the study of a defect (r2SCAN, against HSE06's band edges) gives interstitial Ga in GeSiO4 (P3121) a defect formation energy for a midgap Fermi level, minimized over the allowed atomic chemical potentials of 3.21 eV and an interstitial E_f at E_F = E_g/2 (elemental chemical potential) of 2.08 eV.
the study of a defect (r2SCAN+rVV10, against HSE06's band edges) gives Tl incorporated on the Pb sublattice in monoclinic PtPbBr₆ (C2/c) a defect formation energy for a midgap Fermi level, minimized over the allowed atomic chemical potentials of 0.68 eV.
the study of a defect (r2SCAN, against HSE06's band edges) gives Pd on Sc's site in Y3ScO6 (Ia-3) a defect formation energy for a midgap Fermi level, minimized over the allowed atomic chemical potentials of 1.29 eV.
the study of a defect (r2SCAN, against HSE06's band edges) gives interstitial Li in MgTa2N3 (P63/mcm) a defect formation energy for a midgap Fermi level, minimized over the allowed atomic chemical potentials of 4.62 eV and an interstitial E_f at E_F = E_g/2 (elemental chemical potential) of 4.55 eV.